Computed values

When alpha-Li2O is calculated with RPA on RPBE's orbitals, for r²SCAN's lowest face, the surface energy γ (RPA) is 0.65 J/m2.
When a neutral Ge vacancy defect in cubic perovskite SrGeO3 is calculated with r2SCAN meta-GGA (remark: unsure), the total magnetic moment change ΔM upon vacancy formation is 0.00 μ_B.
When Hf16Zr16Ni (P4/mmm, #123) (no spin) is calculated with r2SCAN meta-GGA, the V/N is 22.6 A^3/atom.
In experiments on CaS (Fm-3m), the band gap is 4.41 eV. We ran HSE06 hybrid DFT on rock-salt CaS and found that its calculated band gap is 3.41 eV.
When a (3 0 -2)-oriented surface of Ti7Ta8RuC16 (P-1, #2) is calculated with r2SCAN meta-GGA, the WF is 3.74 eV.
When a (10-11)-oriented surface of Th2Zn17-type Y2Co17 is calculated with r2SCAN meta-GGA, the WF is 3.84 eV.
When SrTi(BO3)2 (R-3, #148) is calculated with py-sc-fermi, on r²SCAN's energies with HSE06's band edges, the EF − EV at 700 K is 1.82 eV and the log10 valence-band hole density (cm⁻³, T = 700 K) is 8.0.
When LaGaSe2 (P2_1/m, #11) is calculated with the study of doping limits (r²SCAN, against HSE06's band edges), the depth of the n-type pinning level below the bottom of the conduction band is -0.09 eV.
When Sr2NiTaO6 (I4/m, #87) is calculated with r2SCAN meta-GGA, the bulk elastic modulus is 168 GPa.
We ran r²SCAN+rVV10 on Na4BaBi2 (R-3m, #166) and found that its rigidity modulus is 16 GPa and its modulus of elasticity is 38 GPa.
When an interstitial Ni atom in orthorhombic Sc2Mo3O12 is calculated with r²SCAN, against HSE06's band edges, the acceptor ionization energy is 4.84 eV and the distance of the deepest charge transition level from the closer band edge is 2.09 eV.
We ran r2SCAN meta-GGA on La2BiO5 (P2_1/c, #14) and found that its magnetic moment per atom is 0.00 μB per atom.
When Th4As3Se (Pmmm, #47) is calculated with r²SCAN+rVV10, the formation energy from the elements is -1.65 eV per atom.
When Ti15ReS32 (Cm, #8) is calculated with r2SCAN meta-GGA, the rigidity modulus is 33 GPa and the modulus of elasticity is 80 GPa.
We ran RPBE on a (11-21)-oriented surface of ErIrSn (P-62m, #189) and found that its RPBE adsorption energy of H is -0.539 eV, its RPBE adsorption energy of CO is -1.70 eV and its difference in adsorption energy (H minus CO) calculated with the RPBE functional is 1.16 eV.
When Au5Sn2 (C2/c, #15) is calculated with r2SCAN meta-GGA, the rigidity modulus is 18 GPa and the modulus of elasticity is 51 GPa.